DFT results

1. reaction Ru(C6H6)(chd)* → Ru(chd)* + C6H6* on Ru/Si-terminated CsCl-type RuSi(110), chd: 1,3-cyclohexadiene: harmonic transition-state theory on optB88-vdW//rev-vdW-DF2 (remark: the same calculation in rev-vdW-DF2 missed its lab check on barriers; only an estimate, as no saddle converged) decadic logarithm of the forward rate coefficient in s⁻¹ at 200 °C -9.2, decadic logarithm of the forward rate coefficient in s⁻¹ at 300 °C -5.3, decadic logarithm of the forward rate coefficient in s⁻¹ at 400 °C -2.6, log10 of the reverse rate constant in s⁻¹ at 300 °C, per site at unit coverages -17.4, log10 of the fraction of gas-phase collisions with the surface that lead to reaction at 300 °C -15.2
2. the reaction MoF5* + SiH3* → MoF4* + SiH3F* on Mo(110): harmonic transition-state theory on RPBE//rev-vdW-DF2 (remark: the path may rise further; only an estimate, as no saddle converged) log10 k_fwd (s⁻¹ per site, unit coverages) at 200 °C 3.8, log10 k_fwd (s⁻¹ per site, unit coverages) at 300 °C 5.2, log10 k_fwd (s⁻¹ per site, unit coverages) at 400 °C 6.1, log10 of the reverse rate constant in s⁻¹ at 300 °C, per site at unit coverages -1.0